| compound | symmetry | case | method | remark | result |
|---|---|---|---|---|---|
| Pt2SiGe | Pmc21 | +1.5% uniaxial strain along [100], other dimensions held | TPSS | - | electronic DOS in a window of about ±0.2 eV centered on the Fermi energy 0.247 states/eV per atom |
| Ca2MoFeSi2 | P-4m2 | - | DFT (PBEsol) | - | electronic DOS in a window of about ±0.2 eV centered on the Fermi energy 0.674 states/eV per atom; spin polarization ratio near the Fermi energy 25.07 %; largest local spin magnetic moment μ_spin 2.088 μ_B |
| stannite Cu2MnS4Sn | #121 | under biaxial strain of +1.5% in the (100) plane, other dimensions fixed | WC | doubtful | electronic DOS in a window of about ±0.2 eV centered on the Fermi energy 0.099 states/eV per atom; spin polarization ratio near the Fermi energy 17.81 % |
| CNb2Si | #59 | pressurized to 3 GPa | TPSS | - | electronic DOS in a window of about ±0.2 eV centered on the Fermi energy 0.530 states/eV per atom |
| ordered MnSe0.5Te0.5 | #187 | - | DFT (PBE) | doubtful | electronic DOS in a window of about ±0.2 eV centered on the Fermi energy 0.088 states/eV per atom |
| PtAuCuAl | Pmmm | at 9 GPa | WC | - | electronic DOS in a window of about ±0.2 eV centered on the Fermi energy 0.353 states/eV per atom |
| LaAlGe | I41md | - | AM05 | - | electronic DOS in a window of about ±0.2 eV centered on the Fermi energy 0.181 states/eV per atom |
| CSiSnTi | #25 | - | DFT (r2SCAN) | - | electronic DOS in a window of about ±0.2 eV centered on the Fermi energy 0.410 states/eV per atom; Fermi-surface average of vF 3.780 10⁵ m/s; spin polarization ratio near the Fermi energy -33.58 %; largest local spin magnetic moment μ_spin 1.089 μ_B |